CH2C(C)C(CH3)CO* + O* → CHC(C)C(CH3)CO* + OH* step on the (10-15) surface of Ru by harmonic transition-state theory on rev-vdW-DF2 (remark: this method missed its lab check on barriers; the barrier may be far too high, as the path may not begin at the reactant's lowest pose) → base-10 logarithm of the per-site forward rate constant in s⁻¹ at 200 °C and unit coverages -10.4, base-10 logarithm of the per-site forward rate constant in s⁻¹ at 300 °C and unit coverages -6.2, base-10 logarithm of the per-site forward rate constant in s⁻¹ at 400 °C and unit coverages -3.3, base-10 logarithm of the per-site reverse rate constant in s⁻¹ at 300 °C and unit coverages -2.4